When Ga2AlN2P [P3m1] is calculated with TASK, the electronic density of states near the Fermi level (within about 0.4 eV) is 0.049 states/eV per atom.
When a neutral vacant Li site in Na2LiTaS4 [P-42m] (32-atom cell) is calculated with LDA, the M_tot per cell is 1 Bohr magnetons and the maximum atom-resolved spin moment is 0.104 Bohr magnetons.
We ran DD-RSH-CAM on HfPd2O6 [P-31m] and found that its calculated band gap is 3.30 eV.
We ran mBEEF on Cd substituting for Cu in MgHfNiCu [F-43m] (1 in 8) (remark: doubtful: it includes the strain energy of another functional's geometry) and found that its energy of substitution is 0.69 eV.
When a Ru-for-Al substitution (4-fold site) in brownmillerite-type dicalcium aluminate (1 in 8) is calculated with r²SCAN, the M_tot per cell is 3 Bohr magnetons.
When a neutral native As interstitial in Ba4As2ClI [P2/m] (32-atom cell, from the pure elements) is calculated with r²SCAN, the E_f is 0.95 eV.
When Ba2Sc2Cu2Te3Se3 [Cm] is calculated with MACE-MPA-0 (machine-learned potential), the enthalpy of formation is -1.32 eV atom⁻¹.
We ran PBEsol+SOC on Fe3Ga2 [R-3m] and found that its magnetic moment per atom is 1.14 μ_B/atom.
We ran PBEsol on Au2Ga2Sb [P63/mmc] and found that its electronic density of states near the Fermi level (within about 0.2 eV) is 0.323 states/eV per atom.
When a Ca-for-Rh substitution in Ti2Rh [I4/mmm] (1 in 9) is calculated with r²SCAN, the lattice parameter a is 3.085 angstrom, the c is 9.889 angstrom, the ⟨d⟩ from the doped site to its 8 NNs is 2.785 angstrom and the change in average atomic volume is 3.180 %.
We ran HSE06 on a Br-for-I substitution in BeAg2I4 [I-42m] (25% Br) and found that its calculated largest energy gap near the Fermi level is 3.566 eV and its calculated HOMO-LUMO energy gap ΔE_HL is 3.566 eV.
When Pt4NaNi11 [P4/mmm] (middle pair) is calculated with r²SCAN, the lattice parameter a is 7.368 angstrom, the c is 7.265 angstrom and the d_min(Na–Na) is 3.632 angstrom.